hafnium(IV) oxide (HfO2) in Pa-3, No. 205, fixed PtO2 cell by vdW-DF => conduction-band effective mass 0.58 m_e
Zn3STe2 in Imm2, No. 44 by DFT-PBEsol => formation energy per atom -0.50 eV/atom
HfCo4Ge6 in I-42m by DFT-PBEsol => electronic DOS in a window of about ±0.4 eV centered on the Fermi energy 0.525 states/eV per atom
NbW2Al5 in P4/mmm by optB88-vdW => atomic volume 15.7 Å^3/atom
Ti7Te in Fm-3m, No. 225, P = 6 GPa by DFT-PBEsol => electronic DOS in a window of about ±0.2 eV centered on the Fermi energy 1.263 states/eV per atom
MgHgZn2TeSe3 in Cm, No. 8, +1.5% biaxial strain parallel to (001) by DFT-r2SCAN => atomic volume 26.9 Å^3/atom
LaAg2O4 in I41/a, No. 88, -1.5% biaxial strain parallel to (001) by vdW-DF2 => calculated energy gap 0.00 eV
Mg2Cd2HgTe5 in Cm, -2% biaxial strain in the (001) plane by DFT-HSE06 => calculated lowest direct bandgap 1.744 eV
RuIrCu3Al5 in Cm by DFT-PBEsol => electronic DOS in a window of about ±0.2 eV centered on the Fermi energy 0.317 states/eV per atom
Fe4Co3Ni in Pmmm by PET-OMat-S (machine-learned potential) => compression modulus 169 GPa
MgCd3SeTe3 in R3m, No. 160 by DFT-HSE06 => calculated energy gap 1.70 eV
BaZn2As2 in P-3m1, No. 164, -2% biaxial strain parallel to (0001) by DFT-r2SCAN => cell length a 4.197 angstrom, cell parameter along the c axis 7.674 angstrom, mass per unit volume 5.929 g/cm3, average nearest-neighbor distance 2.672 angstrom, d_min(Zn–first shell) 2.524 angstrom, d_max from Zn to its first coordination shell 2.600 angstrom
CsKInBi in R3m, No. 160 by DFT-HSE06 => atomic volume 45.3 Å^3/atom
KPtAu3C6N6 in P312 by DFT-r2SCAN (remark: doubtful: a missing or small moment may come from starting with too little spin, or none) => formation energy per atom 0.30 eV/atom
LaNiPd3In in R3m, No. 160 by DFT-PBEsol => mass per unit volume 10.01 g/cm3, average nearest-neighbor distance 2.725 angstrom, cell length a 5.382 angstrom, cell parameter along the c axis 12.53 angstrom, ⟨dNN⟩ (La site, 16-fold coordination) 3.140 angstrom
La2CoIn8 in P4/mmm, No. 123 by PET-OMat-S (machine-learned potential) => Voigt–Reuss–Hill shear modulus 30.64 GPa, Hill Young's modulus EH 77.82 GPa, c11 97.38 GPa, c12 32.77 GPa, c13 37.98 GPa, c33 94.90 GPa
Ca2MgO3 in P-3m1, No. 164 by DFT-r2SCAN => compression modulus 129 GPa
Nb3VCr2Co2 in Cmmm, No. 65 by DFT-r2SCAN => atomic volume 13.7 Å^3/atom
TaW2S2Se4 in P3m1, No. 156 by rev-vdW-DF2 => electronic DOS in a window of about ±0.2 eV centered on the Fermi energy 0.329 states/eV per atom
CsCa2BiO5 in Immm, No. 71 by DFT-PBEsol (remark: doubtful: two programs disagree under PBEsol) => directional harmonic mean hole mass ⟨1/mh*⟩⁻¹ 1.781 m_e
TiMnIrPt in Pmmm, No. 47, fixed TiMnCoPt cell by DFT-HSE06 => magnetic moment per atom 0.94 Bohr magnetons per atom
Cu2FeAlO4 in P-31m by DFT-r2SCAN => magnetic moment per atom 0.62 Bohr magnetons per atom
AgFeSnSe4 in Imma, No. 74, +1% biaxial strain parallel to (001) by DFT-r2SCAN => calculated energy gap 0.00 eV
Pd5Cu3 in I4mm, No. 107 by DFT-r2SCAN => c33 205.9 GPa, c44 85.04 GPa, νH 0.358, longitudinal sound velocity vl (polycrystalline) 4.775 km s⁻¹